Within HSE06, TaW2MoP4 (No. 25) is found to have a theoretical bandgap of 0.00 eV.

Within HSE06, L21 MnCo2Sn ([110]–[001] shear strain: +2.25%) is found to have an electronic density of states near the Fermi level (within about 0.2 eV) of 0.573 states/eV per atom, a degree of spin polarisation around EF of -61.07 % and a largest single-site spin moment (m_max) of 4.088 μB. In experiments on unstrained MnCo2Sn (L2_1, Fm-3m), the ordered moment is 3.6 μB (for Mn).

Mg3BN3 (No. 123) (uniaxial strain ε = -1% along [001]) was studied in vdW-DF3-opt1, where its strain energy per atom equals 0.985 meV/atom and its uniaxial normal stress (compression negative) equals -2.590 GPa.

Within HISS+SOC, Ag3PO4 (No. 164) is found to have a theoretical Eg^dir of 2.800 eV.